Simulation summary

DFT-PBEsol gives a Zr atom occupying a La lattice site (Zr_La) (site 1 of 2) in lanthanum aluminum germanide in P6_3/mmc (1 out of 12) a ΔE_sub of 1.41 eV.
DFT (LDA) gives a Sn atom occupying an In lattice site (Sn_In) in palladium indium antimonide Pd2InSb in P-6m2 (1 out of 8) an electronic DOS in a window of about ±0.4 eV centered on the Fermi energy of 0.490 states/eV per atom.